DFT results

At the rev-vdW-DF2 level, SiH4 adsorbed on Si-terminated IrSi(011) (axes b < a < c) precovered with 2.5 CH2CHCH2 per nm² (slab area 1.57 × 10⁻¹⁴ cm² per cell) shows a Si–H bond distance in the adsorbate of 1.49 Å.